Computed values

We ran RPBE//rev-vdW-DF2 on the reaction Rh(C2H4)2(Cp)* → Rh(C2H4)2* + (Cp)* on Rh(111) precovered with 1.9 (Cp) per nm² (1.57 nm² cell) (remark: the clean surface's value is doubtful; only an estimate, as no saddle converged) and found that its TS energy shift, covered minus clean surface, gas-referenced is 1.04 eV. When SiH4(ads) → SiH3(ads) + H(ads) on MoSi2(112) (tetragonal, Si termination, I precoverage 6.5 nm⁻²) (1.24 nm² cell) is calculated with rev-vdW-DF2 (remark: this method missed its lab check on clean surfaces' barriers; the layer has a lower arrangement that the search missed; the surface itself rearranges; it binds differently on the clean surface), the TS energy shift, covered minus clean surface, gas-referenced is 0.67 eV. We ran optB88-vdW//rev-vdW-DF2 on the reaction Ir(EtCp)(chd)* + O* → Ir(cyclo[C(CHCH3)CHCHCHCH])(chd)* + OH* on Ir(111) precovered with 5.0 O per nm² (1.61 nm² cell, chd: 1,3-cyclohexadiene) (remark: the same calculation in rev-vdW-DF2 missed its lab check on clean surfaces' barriers; the clean surface's cell may differ in width) and found that its TS energy shift, covered minus clean surface, gas-referenced is 0.12 eV. When AlCl3* dissociation to AlCl2* and Cl* on the Al/Co-terminated CoAl(110) surface at a preadsorbed CH2CHCH2 coverage of 3.3 nm⁻² (0.91 nm² cell) is calculated with rev-vdW-DF2 (remark: this method missed its lab check on clean surfaces' barriers; the barrier may be too high, as the path starts above the reactants' lowest state; the saddle has no imaginary mode on a rigid slab; the layer rearranges into a higher form than its reference, and a lower one may exist; the clean surface's value is doubtful), the TS energy shift, covered minus clean surface, gas-referenced is -0.05 eV. We ran optB88-vdW//rev-vdW-DF2 on SiH2Cl2(a) → SiH2Cl(a) + Cl(a) on Si-terminated Mo3Si(110) predosed to a coverage of 7.4 Br atoms/nm² (1.35 nm² cell) (remark: the same calculation in rev-vdW-DF2 missed its lab check on clean surfaces' barriers; it binds differently on the clean surface) and found that its TS energy shift, covered minus clean surface, gas-referenced is 3.25 eV. When the reaction IrCl(CO)3* → IrCl(CO)2* + CO* on Al/Ir-terminated IrAl(110) precovered with 15.6 Ir per nm² (1.02 nm² cell) is calculated with RPBE//rev-vdW-DF2 (remark: the barrier may be far too high, as the path may not begin at the reactant's lowest pose; the clean surface's value is doubtful), the TS energy shift, covered minus clean surface, gas-referenced is -0.46 eV. We ran RPBE//rev-vdW-DF2 on bond scission Si2Cl6* → SiCl2SiCl3* + Cl* on Ni/Si-terminated NiSi(111) bearing 1.9 coadsorbed dimethylaminopropoxide (dmap) per nm² (1.54 nm² cell, dmap: 1-dimethylamino-2-propoxide) (remark: the layer has a lower arrangement that the search missed; the saddle is mainly another motion than the bond's breaking; the clean surface's cell may differ in width) and found that its TS energy shift, covered minus clean surface, gas-referenced is 0.51 eV. When the reaction Ti(N(CH3)2)2Cl2* → Ti(N(CH3)2)2Cl* + Cl* on Si-terminated C54-TiSi2(111) precovered with 8.8 Si per nm² (1.36 nm² cell) is calculated with r2SCAN+rVV10//rev-vdW-DF2 (remark: the same calculation in rev-vdW-DF2 missed its lab check on clean surfaces' barriers; DFT didn't follow the whole path; it binds differently on the clean surface), the TS energy shift, covered minus clean surface, gas-referenced is 0.61 eV. We ran RPBE//rev-vdW-DF2 on the dissociation of adsorbed HCOOH to adsorbed COOH and H on Ru(0001) with 2.5 preadsorbed acetylacetonate ligands per nm² (1.59 nm² cell, acac: acetylacetonate) (remark: the saddle is mainly another motion than the bond's breaking; the clean surface's cell may differ in width; the top lies below the separated reactants or products) and found that its TS energy shift, covered minus clean surface, gas-referenced is 0.06 eV. We ran RPBE//rev-vdW-DF2 on the reaction MoH2Cp2* → MoH2(Cp)* + (Cp)* on Mo(110) precovered with 1.1 (Cp) per nm² (1.75 nm² cell) (remark: the clean surface was searched harder than the layer) and found that its TS energy shift, covered minus clean surface, gas-referenced is 0.45 eV. When SiHCl3* dissociation to SiHCl2* and Cl* on the Co/Si-terminated CoSi(100) surface at a preadsorbed PF3 coverage of 4.3 nm⁻² (1.17 nm² cell) is calculated with optB88-vdW//rev-vdW-DF2 (remark: the same calculation in rev-vdW-DF2 missed its lab check on clean surfaces' barriers; the saddle has no imaginary mode on a rigid slab; an earlier saddle may be higher; it binds differently on the clean surface), the TS energy shift, covered minus clean surface, gas-referenced is 1.54 eV. When the surface step RuCl4* + H* → RuCl3* + HCl* on the Al-terminated RuAl(100) surface carrying 16.7 preadsorbed H per nm² (1.07 nm² cell) is calculated with optB88-vdW//rev-vdW-DF2 (remark: the same calculation in rev-vdW-DF2 missed its lab check on clean surfaces' barriers; the barrier may be too high, as the path starts above the reactants' lowest state; the layer rearranges into a higher form than its reference, and a lower one may exist; only an estimate, as no saddle converged; the clean surface's value is doubtful; further bonds break past the saddle), the TS energy shift, covered minus clean surface, gas-referenced is 1.19 eV. We ran RPBE//rev-vdW-DF2 on the reaction Ti(CH3)Cl3* → TiCl3* + CH3* on Al-terminated Al3Ti(110) precovered with 10.7 C per nm² (1.4 nm² cell) (remark: the layer has a lower arrangement that the search missed; the surface itself rearranges; counts from the reactant's rearranged layer; the top may be too high, as its layer is in a higher form than the reactant's; may include a further rebuilding of the surface; the clean surface was searched harder than the layer) and found that its TS energy shift, covered minus clean surface, gas-referenced is -1.46 eV. We ran rev-vdW-DF2 on the reaction Cu(Me-amd)* → Cu* + Me-amd* on Al-terminated θ-CuAl2(001) precovered with 6.8 CH3 per nm² (1.46 nm² cell, Me-amd: N,N'-dimethylacetamidinate) (remark: this method missed its lab check on clean surfaces' barriers; the saddle has no imaginary mode on a rigid slab; the surface itself rearranges; the layer rearranges into a higher form than its reference, and a lower one may exist; the clean surface was searched harder than the layer) and found that its TS energy shift, covered minus clean surface, gas-referenced is 0.87 eV. We ran optB88-vdW//rev-vdW-DF2 on the reaction Ni(iPr-amd)2* → Ni(CH3CH(CH2)NC(CH3)NCH(CH3)CH3)(iPr-amd)* + H* on Al/Ni-terminated NiAl(110) precovered with 21.9 Ni per nm² (1.64 nm² cell, iPr-amd: N,N'-diisopropylacetamidinate) (remark: the same calculation in rev-vdW-DF2 missed its lab check on clean surfaces' barriers; the barrier may be far too high, as the path may not begin at the reactant's lowest pose; the surface itself rearranges; the program warned about an electronic state; the clean surface was searched harder than the layer; it binds differently on the clean surface) and found that its TS energy shift, covered minus clean surface, gas-referenced is -2.27 eV. When the reaction HCl* → Cl* + H* on Ni-terminated δ-Ni2Si(100) (axes b < a < c) precovered with 5.7 Cl per nm² (1.05 nm² cell) is calculated with RPBE//rev-vdW-DF2 (remark: the clean surface's value is doubtful), the TS energy shift, covered minus clean surface, gas-referenced is 0.19 eV.